Compound  Symmetry  Method  Result
AlRh2Sc6  Immm  r²SCAN  bulk modulus 83 GPa
Sn4As3  R-3m  r²SCAN+rVV10  colour CIELAB (L*) 90; colour CIELAB (a*) -1; colour CIELAB (b*) -1; colour CIELAB (C*) 2